Computed values

With a collision-limit estimate on CCSD(T)//PBE0-D3(BJ) with Lindemann falloff, we obtain for the gas-phase reaction O2 → 2 O (remark: not checked against measurements; the program warned about an electronic state) a log10(k_max / s⁻¹) at 300 °C in 100 Pa N2, with k_max an upper bound on the rate constant of -36.2.

Calculations on the gas-phase reaction cyclo[C(CCH)CHCHCHCHCH] → cyclo[C(CCH)CHCHCCHCH] + H with a collision-limit estimate on ωB97M-V//PBE0-D3(BJ) with Lindemann falloff (remark: not checked against measurements) yield a log10(k_max / s⁻¹) at 300 °C in 100 Pa N2, with k_max an upper bound on the rate constant of -26.4.

Calculations on the gas-phase reaction Ru(acac)3 → Ru(CH3C(O)CHCO)(acac)2 + CH3 (acac: acetylacetonate) with a collision-limit estimate on r²SCAN-D4//PBE0-D3(BJ) with Lindemann falloff (remark: not checked against measurements) yield a log10(k_max / s⁻¹) at 300 °C in 100 Pa N2, with k_max an upper bound on the rate constant of -3.1.

With a collision-limit estimate on r²SCAN-D4//PBE0-D3(BJ) with Lindemann falloff, we obtain for the gas-phase reaction AlHF2 → AlF2 + H (remark: not checked against measurements) a log10(k_max / s⁻¹) at 300 °C in 100 Pa N2, with k_max an upper bound on the rate constant of -18.6.

Calculations on the gas-phase reaction RhI3 → RhI2 + I with a collision-limit estimate on PBE0-D3(BJ) with Lindemann falloff (remark: not checked against measurements; a ground state's spin is unsure; the products need a change of spin) yield a log10(k_max / s⁻¹) at 300 °C in 100 Pa N2, with k_max an upper bound on the rate constant of -2.5.

With transition-state theory on r²SCAN-D4//PBE0-D3(BJ) with Lindemann falloff, we obtain for the gas-phase reaction RuO3 → RuO + O2 (remark: the same calculation in ωB97M-V missed its lab check on main-group rates; the saddle lies below the separated products; the program warned about an electronic state; spin-orbit coupling is treated only roughly; the products need a change of spin) a log10(k_max / s⁻¹) at 300 °C in 100 Pa N2, with k_max an upper bound on the rate constant of -28.9.

Calculations on the gas-phase reaction IrCl(CO)3 → Ir(CO)3 + Cl with a collision-limit estimate on PBE0-D3(BJ) with Lindemann falloff (remark: not checked against measurements) yield a log10(k_max / s⁻¹) at 300 °C in 100 Pa N2, with k_max an upper bound on the rate constant of -17.5.

Calculations on the gas-phase reaction HCOOH → COOH + H with a collision-limit estimate on ωB97M(2)//PBE0-D3(BJ) with Lindemann falloff (remark: not checked against measurements) yield a log10(k_max / s⁻¹) at 300 °C in 100 Pa N2, with k_max an upper bound on the rate constant of -23.6.

Calculations on the gas-phase reaction RhCl(CO)2 → Rh(CO)2 + Cl with a collision-limit estimate on ωB97M-V//PBE0-D3(BJ) with Lindemann falloff (remark: not checked against measurements) yield a log10(k_max / s⁻¹) at 300 °C in 100 Pa N2, with k_max an upper bound on the rate constant of -15.9.

Calculations on the gas-phase reaction WOBr → WO + Br with a collision-limit estimate on ωB97M-V//PBE0-D3(BJ) with Lindemann falloff (remark: not checked against measurements; spin-orbit coupling is treated only roughly; a ground state's spin is unsure) yield a log10(k_max / s⁻¹) at 300 °C in 100 Pa N2, with k_max an upper bound on the rate constant of -23.1.

With a collision-limit estimate on r²SCAN-D4//PBE0-D3(BJ) with Lindemann falloff, we obtain for the gas-phase reaction Ta(CH3)3Cl2 → Ta(CH3)2Cl2 + CH3 (remark: not checked against measurements) a log10(k_max / s⁻¹) at 300 °C in 100 Pa N2, with k_max an upper bound on the rate constant of -2.5.

With a collision-limit estimate on PBE0-D3(BJ) with Lindemann falloff, we obtain for the gas-phase reaction CH3NHCCH → CH3NCCH + H (remark: not checked against measurements) a log10(k_max / s⁻¹) at 300 °C in 100 Pa N2, with k_max an upper bound on the rate constant of -13.3.

Calculations on the gas-phase reaction AlH(CH3)F → Al(CH3)F + H with a collision-limit estimate on CCSD(T)//PBE0-D3(BJ) with Lindemann falloff (remark: not checked against measurements) yield a log10(k_max / s⁻¹) at 300 °C in 100 Pa N2, with k_max an upper bound on the rate constant of -16.1.

Calculations on the gas-phase reaction BH2OH → BHOH + H with a collision-limit estimate on ωB97M-V//PBE0-D3(BJ) with Lindemann falloff (remark: not checked against measurements) yield a log10(k_max / s⁻¹) at 300 °C in 100 Pa N2, with k_max an upper bound on the rate constant of -26.1.

Calculations on the gas-phase reaction Rh2Cl2(PF3)4 → Rh2Cl2(PF3)3 + PF3 with a collision-limit estimate on PBE0-D3(BJ) with Lindemann falloff (remark: not checked against measurements) yield a log10(k_max / s⁻¹) at 300 °C in 100 Pa N2, with k_max an upper bound on the rate constant of -0.1.

With a collision-limit estimate on r²SCAN-D4//PBE0-D3(BJ) with Lindemann falloff, we obtain for the gas-phase reaction cyclo[CH(CH(CH3)2)CH2CH2CH(CH3)CH2CH2] → cyclo[CH(CH3)CH2CH2CHCH2CH2] + CH3CHCH3 (remark: not checked against measurements) a log10(k_max / s⁻¹) at 300 °C in 100 Pa N2, with k_max an upper bound on the rate constant of -5.8.

With a collision-limit estimate on ωB97M-V//PBE0-D3(BJ) with Lindemann falloff, we obtain for the gas-phase reaction BH2OC(CF3)(CHC(CF3)(O)) → BHOC(CF3)(CHC(CF3)(O)) + H (remark: not checked against measurements) a log10(k_max / s⁻¹) at 300 °C in 100 Pa N2, with k_max an upper bound on the rate constant of -0.6.

Calculations on the gas-phase reaction cyclo[C(CH3)CH2CH2CH2CH] → cyclo[C(CH3)CHCH2CH2CH] + H with a collision-limit estimate on ωB97M(2)//PBE0-D3(BJ) with Lindemann falloff (remark: not checked against measurements) yield a log10(k_max / s⁻¹) at 300 °C in 100 Pa N2, with k_max an upper bound on the rate constant of -15.6.

Calculations on the gas-phase reaction WOCl3 → WCl3 + O with a collision-limit estimate on ωB97M(2)//PBE0-D3(BJ) with Lindemann falloff (remark: not checked against measurements) yield a log10(k_max / s⁻¹) at 300 °C in 100 Pa N2, with k_max an upper bound on the rate constant of -46.2.

With a collision-limit estimate on CCSD(T)//PBE0-D3(BJ) with Lindemann falloff, we obtain for the gas-phase reaction Al(CH3CH(CH3)O)I2 → AlI2 + CH3CH(CH3)O (remark: not checked against measurements) a log10(k_max / s⁻¹) at 300 °C in 100 Pa N2, with k_max an upper bound on the rate constant of -23.7.

With a collision-limit estimate on ωB97M(2)//PBE0-D3(BJ) with Lindemann falloff, we obtain for the gas-phase reaction CH3NH2 → CH2NH2 + H (remark: not checked against measurements) a log10(k_max / s⁻¹) at 300 °C in 100 Pa N2, with k_max an upper bound on the rate constant of -19.4.

Calculations on the gas-phase reaction CH3CHCHN(CH3)CH3 → CH3CHCHNCH3 + CH3 with a collision-limit estimate on ωB97M(2)//PBE0-D3(BJ) with Lindemann falloff (remark: not checked against measurements) yield a log10(k_max / s⁻¹) at 300 °C in 100 Pa N2, with k_max an upper bound on the rate constant of -6.8.

Calculations on the gas-phase reaction PtO2 → PtO + O with a collision-limit estimate on ωB97M-V//PBE0-D3(BJ) with Lindemann falloff (remark: not checked against measurements) yield a log10(k_max / s⁻¹) at 300 °C in 100 Pa N2, with k_max an upper bound on the rate constant of -26.7.

With a collision-limit estimate on ωB97M(2)//PBE0-D3(BJ) with Lindemann falloff, we obtain for the gas-phase reaction RuCl2(CO)3 → RuCl(CO)3 + Cl (remark: not checked against measurements) a log10(k_max / s⁻¹) at 300 °C in 100 Pa N2, with k_max an upper bound on the rate constant of -10.6.